Calculated properties

| Compound | Space group | Functional | Shear modulus μ [GPa] | Young's modulus E [GPa] | measured |
|---|---|---|---|---|---|
| NaBiV2O8 | C2/m | r2SCAN+U | 26 | 63 | - |
| ordered Sn0.125Ge0.875 | P-43m | DFT-r2SCAN | 48 | 115 | - |
| GaAl2N3 | Cc | DFT-r2SCAN | 126 | 314 | - |
| TiW4C5 | R-3m | DFT-r2SCAN | 263 | 639 | - |
| Sr3Sc4Zn10 | P-6m2 | DFT-PBEsol | 22 | 57 | - |
| ordered Ge0.125Si0.875C | F-43m | r2SCAN+rVV10 | 197 | 457 | - |
| CsY30N30 | C2/m | r2SCAN+rVV10 | 114 | 274 | - |
| Co8Al7 | I4/mmm | DFT-r2SCAN | 109 | 272 | - |
| CsCu5AuP2 | P4/mmm | DFT-r2SCAN | 18 | 47 | - |
| Al4PS2Br5 | Cmc2_1 | r2SCAN+rVV10 | 12 | 29 | - |
| Sr6Hf4Ti5O24 | Cm | DFT-r2SCAN | 72 | 188 | - |
| ordered Sn0.75Ge0.25O2 | Cmmm | DFT-r2SCAN | 107 | 277 | - |
| V3Mo2Re4N8 | P-6m2 | DFT-r2SCAN | 247 | 610 | - |
| Cs6Ga12Ge13Si4Sb5 | F-43m | r2SCAN+rVV10 | 37 | 89 | - |
| Cs4La7Th5Ge10Se14 | P1 | DFT-r2SCAN | 17 | 45 | - |
| Sc16Hf15WN32 | R-3m | DFT-r2SCAN | 183 | 441 | - |
| nickel bismuthide (NiBi) | Cmcm | DFT-r2SCAN | 32 | 85 | - |
| Ti2Nb2SiB6 | P-6m2 | DFT-r2SCAN | 168 | 412 | - |
| GeMoO4 | P2/c | r2SCAN+U | 115 | 299 | - |
| TiRe2B4 | Immm | DFT-r2SCAN | 197 | 492 | - |
| gallium tantalate (GaTaO4) | Pbcn | DFT-r2SCAN | 125 | 321 | - |
| Sr4SiTeSe | Cc | r2SCAN+rVV10 | 22 | 53 | - |
| Ca5Pt2 | C2/c | DFT-r2SCAN | 18 | 48 | - |
| tetragonal PbTiO3 | P4mm | r2SCAN+rVV10 | 53 | 133 | Young's modulus = 81 GPa (298 K) |
| scandium digermanide (ScGe2) | Fddd | DFT-r2SCAN | 53 | 132 | - |
| SrPtSn | P-62m | DFT-PBEsol | 36 | 95 | - |
| Ba2ZrNbO6 | R3 | DFT-r2SCAN | 45 | 121 | - |
| Bi10MnTe7 | P-3m1 | r2SCAN+U+rVV10 | 21 | 52 | - |
| Na2CaMn2GeV2O12 | I4_1/acd | DFT-r2SCAN | 59 | 148 | - |
| Mg13Cd4Al12 | I-43m | DFT-r2SCAN | 27 | 69 | - |
| Y2HfO5 | C2/c | DFT-r2SCAN | 47 | 121 | - |
| YbHg2In | Fm-3m | r2SCAN+rVV10 | 15 | 41 | - |